Simulation summary

full-Heusler Fe2GeTi (Fm-3m) was studied in MACE-MPA-0 (machine-learned potential), where its volume equals 12.0 Å³ per atom.